Computed values

With DFT (r2SCAN), we obtain for CdNa$_2$GeS$_4$ (space group I$\bar{4}$, #82) an electron effective mass of 0.33 m₀.

Calculations on CdRbKFCl$_3$ (space group Imm2, #44) with DFT (PBEsol) yield an electron effective mass of 0.46 m₀.

Calculations on Cd2ZnSeTe2 (space group Cmc21) with HISS yield an electron effective mass of 0.12 m₀.

With mBJ, we obtain for ZnSrBaSeO$_6$ (space group F$\bar{4}$3m, #216) an electron effective mass of 0.32 m₀.